Calculated properties

formula; symmetry; case; theory; remark; result
PdAu2Cu2Zn2; C2/m; (001) surface, 6.3 Å film; r²SCAN+SOC; -; work function φ 4.74 eV
trigonal Cs2LiMnH6; P-3m1; O_H, 16.7% O doping; TPSS; -; "net μ_spin per cell 3 μ_B; max. atomic spin moment m_s 2.105 μ_B"
rhombohedral ordered Ga0.875Al0.125P0.5As0.5; R3m; -; DFT (PBEsol); -; "G_VRH 47.10 GPa; VRH Young's modulus 117.3 GPa; single-crystal elastic constant C11 147.8 GPa; single-crystal elastic constant C12 45.65 GPa"
monoclinic Sc3Co2RhPt6; C2/m; -; HISS; -; theoretical VBM–CBM gap 0.00 eV
PbAt2; R-3m; -; rev-vdW-DF2; -; harmonic average of the effective mass of holes over crystal directions 0.489 m₀
triclinic BiNbO4 (bismuth niobate); P-1; -; DFT (LDA); doubtful: it includes the strain energy of another functional's geometry; ΔH_f -2.49 eV per atom
CdZnO2; Cm; Cu substituting for Cd (site 2 of 2), 25% Cu; DFT (LDA); -; theoretical energy of the lowest unoccupied state relative to the highest occupied state 0.000 eV
tetragonal K4AgCl5(110) slab; I4; thickness t = 13.5 Å; DFT (PBEsol); -; VBM depth below vacuum 4.73 eV
SrS2O6; R3; sheet, 3 layers; r²SCAN+D3(BJ); doubtful; EA 2.09 eV
monoclinic Pb4GeTe5; C2/m; V_Pb^{0} (site 2 of 2), 30-atom supercell, elemental reference states; hybrid DFT (HSE06); doubtful: it includes the strain energy of another functional's geometry; energy of formation 2.07 eV
monoclinic Tc2P3(100) slab; C2/m; thickness t = 15.3 Å; r²SCAN+SOC; -; work function φ 5.23 eV
tetragonal Ti3TaIn2(110) slab; P4/mmm; thickness t = 7.0 Å; DFT (PBEsol); -; surface energy σ 1.81 J m-2
tetragonal Co3Pt5; P4/mmm; -; BEEF-vdW; -; "density of states within about 0.2 eV of the Fermi energy 0.943 states/eV per atom; DOS spin polarization near E_F -57.17 %; max. atomic spin moment m_s 1.950 μ_B"
rhombohedral Cs3K2NaP3H3; R3; -; DFT (r2SCAN); -; ΔH_f -0.42 eV per atom
cubic Ca2Rh(111) slab; Fm-3m; thickness t = 7.9 Å; DFT (r2SCAN); -; work function φ 2.54 eV
rhombohedral ordered In0.5Ga0.5MnO3; R3; -; WC; -; max. atomic spin moment m_s 4.269 μ_B
cubic MgYAgCu; F-43m; V_Ag^{0}, 32-atom host supercell; DFT (PBEsol); -; density of states within about 0.4 eV of the Fermi energy 0.665 states/eV per atom
monoclinic TaMo10; C2/m; -; r²SCAN+SOC; -; mean atomic volume 15.8 Å³/atom
MnGaAl; Amm2; Mo substituting for Mn, 1 in 12; DFT (r2SCAN); -; "density of states within about 0.4 eV of the Fermi energy 0.419 states/eV per atom; DOS spin polarization near E_F -17.24 %; net μ_spin per cell 22.05 μ_B; max. atomic spin moment m_s 2.809 μ_B"
rhombohedral Li7TaO6; R3; Co_Li (site 1 of 3), 1 in every 14 substituted; DFT (PBEsol); -; ΔE_sub 4.27 eV
CoMoP2; P63/mmc; -; DFT (r2SCAN); -; ΔH_f -0.63 eV per atom
Hf4C3S; R-3m; neutral C-on-S antisite, 32-atom cell, from the pure elements; optPBE-vdW; doubtful: it includes the strain energy of another functional's geometry; energy of formation 1.98 eV
BaTiNiAs2; -; (100) thin film, roughly 12 angstroms thick; HISS; -; theoretical VBM–CBM gap 0.63 eV
cubic CdO (cadmium oxide); Fm-3m; Lu_Cd, 25% Lu doping; HSEsol; -; density of states within about 0.4 eV of the Fermi energy 0.084 states/eV per atom